First-principles data

Q: What does r2SCAN give for an extra He atom in amorphous W2N (in one cell, at the most stable site, with nearby atoms N 2.20, W 2.22, N 2.23, N 2.24, W 2.40, N 2.46, N 2.50, W 2.77 Å away) (remark: a learned potential made the glass)?
A: The Bader charge of He is -0.06 e, the rough partial volume of He is 3.3 Å³ and the largest displacement of a host atom (one of N) is 0.22 Å.

Task: estimate the r2SCAN result for the bound He–vacancy pair, with the vacancy on the Rh site, in AlRh (space group Pm-3m) (He next to 8 Al and 6 Rh).
Answer: Bader charge of He -0.14 e and Bader volume of He 5.3 Å³